- B1 YN: DFT (LDA) longitudinal acoustic velocity (polycrystalline average) 7.678 km s⁻¹, aggregate shear-wave velocity VS 4.708 km s⁻¹, Debye temperature ΘD from the average sound velocity 642.5 K
- Cd₂HgS₂Se (P3m1): PET-OMat-S (machine-learned potential) C44 14.05 GPa
- Na2LiCr6O13 (C2/m): DFT-r2SCAN largest atomic spin magnetic moment 2.500 Bohr magnetons
- K2VO3 (Cmcm): PBE+U formation energy per atom -2.28 eV atom⁻¹